Computed values

CCSD(T)//ωB97X-D3(BJ) run on reaction HfO(OH)(g) + e⁻ → HfO⁺(g) + OH(g) + 2e⁻ (remark: not checked against measurements) finished: thermodynamic threshold (T = 0 K) = 12.45 eV
RPBE//rev-vdW-DF2 run on SiFN(CH3)2* → N(CH3)2* + SiF* on Si-terminated RhSi(011) (MnP-type, b < a < c) (remark: not checked against measurements) finished: ΔE_rxn (species adsorbed separately) = 0.28 eV
HSE06 on r²SCAN+rVV10 geometries run on indium-doped GaN, rocksalt phase, doping level 8.33% of cation sites, unstressed, disorder represented by a single Ga44In4N48 quasirandom cell (remark: the same calculation in r2SCAN+rVV10 missed its lab check) finished: E − Ewz = 927.3 meV per formula unit
CCSD(T)//ωB97X-D3(BJ) run on gas-phase ion-pair formation e⁻ + GeMe2(NH2) → GeMe2⁺ + NH2⁻ + e⁻ (remark: not checked against measurements) finished: thermodynamic threshold (T = 0 K) = 9.76 eV
rev-vdW-DF2 on r²SCAN+rVV10 geometries run on non-crystalline Si4O5N2, one triplet O2 molecule (remark: not checked against measurements; a learned potential made the glass; the search can miss sites where the gas takes an electron or reacts) finished: median Ea for permeation (highest transition state on the easiest route through the glass vs. the free gas, n = 5 cells) = 1.31 eV, migration barrier from the lowest-energy site to the highest saddle point on the most favorable path through the glass, median across 5 simulation cells = 1.56 eV
ωB97M-V//ωB97X-D3(BJ) run on loss of H⁺ from gas-phase Ga(O)H⁺ leaving neutral GaO (remark: not checked against measurements) finished: E_diss at 0 K = 6.66 eV
RPBE//rev-vdW-DF2 run on MoCl4* + B* → MoCl3* + BCl* step on the (321) surface of Mo (remark: a lower path, on which other bonds change too, may exist; a reactant or product has no intact minimum) finished: activation energy relative to the separately adsorbed reactants = 0.86 eV
r²SCAN+rVV10 run on O vacancy near the interface of a-Al2O3 on In2O3(001) in the bixbyite (Ia-3) structure, 5.1 Å into the amorphous Al2O3 from interface 2, total charge 0, reaction: the O vacancy + H2 → 2 H on its cations (remark: one path at one site in one model; not checked against measurements) finished: final-state energy on the reaction path, measured from the unreacted neutral site and isolated H2 = -1.18 eV
LAK run on La at Ti's lattice site in an m-HfO2(001) stack between Ti3AlC(001) electrodes, 7.5×10¹³ cm⁻² in the electrode's outermost atomic plane at interface 1, on a site with bonds to 4 Al, 1 C and 1 O (remark: one site in one model; only its sign was checked against measurements) finished: change in the barrier to electrons at the gate electrode (positive when the effective work function goes up) = 0.11 eV
rev-vdW-DF2 run on TaCp(CO)4 adsorbed on Al-terminated Al3Ta(110) finished: ΔE_ZPE,ads = -0.07 eV, net charge of the adsorbed species by Bader analysis = -2.01 e, work function shift on adsorption at 1 adsorbate per 1.86 nm² = -0.33 eV, highest harmonic wavenumber of the adsorbate = 3156 cm-1
r²SCAN+rVV10 run on copper (110) surface, bare before adsorption, with 8.4 × 10¹⁴ H atoms/cm² adsorbed, 0.72 nm² supercell (remark: from a provisional projection) finished: mean H-Cu ICOHP for added hydrogen bonded to 3 Cu = -1.32 eV, mean H-Cu bond order (ICOBI) for added H bonded to 3 Cu = 0.17
RPBE//rev-vdW-DF2 run on the reaction RuO(C6H6)* → RuO* + C6H6* on Ru(0001) finished: forward activation barrier from the adsorbed reactant = 0.30 eV
LAK run on interstitial O in a stack of amorphous Al2O3 between Pt(111) electrodes, 3.9 Å inside the electrode from interface 1, 9.9×10¹³ per cm² (remark: one site in one model; run without spin) finished: Bader effective charge of the O atom (negative = electrons gained) = -0.86 e
RPBE ΔSCF on r²SCAN+rVV10 geometries run on clean (110) surface of RuAl, surface Al atom (bonded to 6 Ru and 3 Al, and to Cl of the adsorbate; level with the adsorbate-free surface's top heavy atom) beside reacted WOCl4 (split into Cl3OW (on Al and Ru) and Cl (on Al and Ru)), θ = 1.00 nm⁻² (remark: its lab check passed, but had no case like this; its calibration, in a metal, may not carry over; other products may be lower) finished: BE(Al 2p3/2) relative to the Fermi edge with single-line experimental calibration = 72.26 eV
rev-vdW-DF2//r²SCAN+rVV10 run on bare platinum(111), reaction Ru(tmm)(CO)3 → Ru(tmm)(CO)2* + CO* (Ru(tmm)(CO)3 = tricarbonyl(trimethylenemethane)ruthenium) at a full inhibitor layer of aniline (bound by aniline → aniline*; 1.8 per nm²), less one molecule per cell,, surface cell area 1.67 nm² (remark: not checked against measurements) finished: TS energy relative to separated reactants = -3.05 eV, Ea from the adsorbed state = 0.27 eV, change in transition-state energy due to the inhibitor (inhibited − uninhibited, most favorable site on each) = -0.05 eV, reaction energy from the separated reactants to the adsorbed products = -3.46 eV
HSE06 on r²SCAN geometries run on amorphous In-Ga-Zn-O (In:Ga:Zn = 5:1:6), O atom (bonded to 1 In, 1 Ga and 1 Zn; to 2 In, 1 Ga and 1 Zn without the defect; 2.62 Å from the defect) at an O vacancy holding two H (charge 0; as two H on metals; the missing O was bonded to 2 In and 1 Ga; nearest metals Ga at 1.8 Å, In at 2.1 Å, Zn at 3.0 Å, In at 3.2 Å and Zn at 3.4 Å) (remark: such values missed their lab check; a learned potential made the glass; includes a lasting rearrangement of the glass) finished: nuclear quadrupole coupling constant C_Q of ¹⁷O = 6.30 MHz